First-principles data

| compound | symmetry | system | method | remark | result |
|---|---|---|---|---|---|
| electron attachment to isolated Mg(OH)(Me-amd) followed by cleavage to neutral Mg(OH) and the Me-amd⁻ anion | - | Me-amd: N,N'-dimethylacetamidinato | CCSD(T)//ωB97X-D3(BJ) | not checked against measurements | thermodynamic energy threshold E$_{thr}$ at 0 K 2.67 eV |
| amorphous SiCN:H with a hydrogen content of 21 at.% (simulation cell Si$_{46}$N$_{32}$C$_{26}$H$_{28}$) | - | reaction Si-H + H2 → Si-H + H2 of one molecule with one Si-H bond, at one 1.49 Å bond picked for a low transition state, with the attacked Si bonded to 1 H, 1 N and 2 C, and the leaving H to 1 Si, before the molecule comes | r2SCAN+rVV10 | the glass is a bond-switching model | Bader effective charge of the Si being attacked 2.63 e; Bader charge on the leaving H atom -0.67 e |
| C on N's site with added H near the interface of Si3N4 on the polar faces of GaN | - | 3.9 Å into the GaN from interface 1, the Ga face, (0001), of GaN against Si3N4 | r²SCAN | one site in one model; not checked against measurements | binding energy of H relative to an interstitial H 4.9 Å into the GaN, E$_F$ at the VBM of GaN (positive = bound) 0.07 eV; E$_b$ (positive = bound) vs. H_i at 4.9 Å depth in GaN, E$_F$ = (E$_V$ + E$_C$)/2 of GaN 0.58 eV; E$_b$ (positive = bound) vs. H_i at 4.9 Å depth in GaN, E$_F$ = E$_{CBM}$ of GaN 0.58 eV |
| charge-compensated La/Sc co-doped polar orthorhombic ZrO$_2$ (Pca2_1) with La on 3.12% and Sc on 3.12% of cation sites and vacancies on 1.56% of O sites | - | 0 GPa, Zr$_{30}$LaScO$_{63}$ quasirandom supercell, single configuration, single domain, 1-axis on the long axis, 3-axis on the polarization vector as defined from cubic fluorite | PBEsol | not checked against measurements | C11 348 GPa; C22 351 GPa; C33 349 GPa; C23 117 GPa; C13 109 GPa; C12 138 GPa |
| amorphous InGaZnO_x (In/Ga/Zn molar ratio 1/1/4) | - | In atom (bonded to 5 O; to 4 O without the defect; 3.18 Å from the defect) at an O vacancy holding one H (charge +1; as H on metal; the missing O was bonded to 1 In and 2 Zn; nearest metals Zn at 1.7 Å, Zn at 1.7 Å, Zn at 2.8 Å, In at 3.0 Å and In at 3.3 Å) | r²SCAN | such values missed their lab check, which had only other elements; a learned potential made the glass; includes a lasting rearrangement of the glass | ¹¹⁵In NQCC (C_Q) 223 MHz; η$_Q$ 0.49 |
| hydroxylated monoclinic HfO$_2$($\bar{1}$11) slab carrying 2.3 bridging and 2.3 terminal OH groups per square nanometer | - | band of the bend of CH bonded to two C and Ru (the 6th highest in wavenumber of 6 such; 5 modes per cell) at the reacting site after the step O-H* + RuCp2 → O-Ru(C5H5)* + CpH, cell covering 1.3 square nanometres | PBEsol | not checked against measurements; the product may have lower forms | absolute IR intensity A per cell (E-field perpendicular to the surface) 24 km/mol |
| (101) facet of SiO$_2$ (α-cristobalite) terminated by OCH$_3$ at an areal density of 4.9 nm⁻² | - | band of the Si-O stretch of O bonded to C and Si (mixed with the O-C stretch of CH3 bonded to O; motion of the slab's own bonds; 8 modes per cell), cell covering 1.6 square nanometres | r2SCAN+rVV10 | less sure, as it couples to atoms that were held | contribution of the assigned motion to the band 61 % |
| 4H-silicon carbide | - | Re$_{\mathrm{Si}}$ defect, 4H polytype, charge -1, on the Si site with 4 C at 1.89 to 1.90 Å, atom: C with 3 Si at 1.86 Å and 1 Re at 2.03 Å, 2.0 Å from the defect | r²SCAN | - | C Bader charge q (ground state) -2.36 e; Bader charge difference Δq of C (defective minus pristine crystal) 0.37 e |
| Ti$_2$CN | I4$_1$/amd | F$_{\mathrm{i}}$ defect, most stable site, F takes a site of N and pushes that atom out, F next to 6 Ti and 2 C and 1 N, one N atom moved from its own site to a site of C, host C displaced off the lattice sites | r²SCAN | - | lowest of the three local vibrational mode energies of F (host atoms fixed) 35 meV; ħω_2 of F in the frozen host (ω$_1$ ≤ ω$_2$ ≤ ω$_3$) 37 meV; highest vibrational mode energy ħω of F (host atoms fixed) 47 meV |
| clean Ru(10$\bar{1}$0) + 6.5 O/nm² | - | recoil ejection of O from the surface, oxygen at the very top of the slab, attached through 3 O–Ru bonds, recoiling perpendicularly outward, 0 K, 0.92 nm² cell | r2SCAN molecular dynamics | not checked against measurements | estimated outward kinetic energy E$_k$ retained by the oxygen atom after ejection by a recoil of 6.101 eV 0.05 eV; estimated outward kinetic energy E$_k$ retained by the oxygen atom after ejection by a recoil of 7.996 eV 2.23 eV |
| amorphous InGaZnO_x (In/Ga/Zn molar ratio 1/4/1) | - | Ga atom (bonded to 4 O at 1.85 to 1.89 Å), sample 3, generated by quenching, no defect introduced | HSE06 on r2SCAN geometries | such values missed their lab check; a learned potential made the glass | ⁷¹Ga quadrupolar coupling constant C_Q 17.6 MHz |
| amorphous In-Ga mixed oxide with a molar In-to-Ga ratio of 1:2 | - | In atom (bonded to 5 O and 1 H; to 6 O without the defect; 1.94 Å from the defect) at an O vacancy holding one H (charge +1; as H on metal; the missing O was bonded to 1 In and 2 Ga; nearest metals Ga at 1.7 Å, In at 2.0 Å, Ga at 2.6 Å, Ga at 3.3 Å and In at 3.4 Å) | r²SCAN | such values missed their lab check, which had only other elements; a learned potential made the glass | ¹¹⁵In NQCC (C_Q) -304 MHz; η$_Q$ 0.30 |